Computed values

optB88-vdW gives WPt5(010) surface [Cmmm] (film 11.7 angstroms in thickness) an average DOS within approximately ±0.2 eV of the Fermi level of 1.082 states/eV per atom.
vdW-DF-C09 predicts that Nb2B3(001) surface [Cmcm] (film 7.8 angstroms in thickness) has an average DOS within approximately ±0.2 eV of the Fermi level of 0.300 states/eV per atom.
HSE06+D3(BJ) gives FeTaTe3 [P21/m] an average DOS within approximately ±0.2 eV of the Fermi level of 0.301 states/eV per atom, a spin polarization around the Fermi energy of -36.15 % and a max. atomic spin moment m_s of 2.925 Bohr magnetons.
PBEsol predicts that Nb2Mo2CN3(110) surface [P2/m] (film 7.6 angstroms in thickness) has an average DOS within approximately ±0.2 eV of the Fermi level of 0.587 states/eV per atom.
LDA gives Ni2As(111) surface [Fm-3m] (film 6.2 angstroms in thickness) an average DOS within approximately ±0.2 eV of the Fermi level of 0.697 states/eV per atom.
HSE06 gives Ti4InSbN2 [P-6m2] an average DOS within approximately ±0.2 eV of the Fermi level of 0.475 states/eV per atom.
LDA gives Y2CuAs2(11-20) surface [P63/mmc] (film 6.1 angstroms in thickness) an average DOS within approximately ±0.2 eV of the Fermi level of 0.446 states/eV per atom.
v2-sregTM gives SrLaIr2Ge4 [Amm2] an average DOS within approximately ±0.2 eV of the Fermi level of 0.482 states/eV per atom.
r2SCAN+SOC predicts that HfTi2Te6 [P-31m] has an average DOS within approximately ±0.2 eV of the Fermi level of 0.415 states/eV per atom.
r²SCAN predicts that the (110) surface of WMo2Ge4Si2 [Fmm2] (8.0 Å film) has an average DOS within approximately ±0.2 eV of the Fermi level of 0.447 states/eV per atom.
HISS gives iridium monoboride (IrB) [P4/nmm] an average DOS within approximately ±0.2 eV of the Fermi level of 0.220 states/eV per atom and a mean magnitude of the group velocity on the Fermi surface of 7.136 10⁵ m/s.
r2SCAN+SOC gives ScSnTe(001) surface [P4/nmm] (film 8.8 angstroms in thickness) an average DOS within approximately ±0.2 eV of the Fermi level of 0.722 states/eV per atom.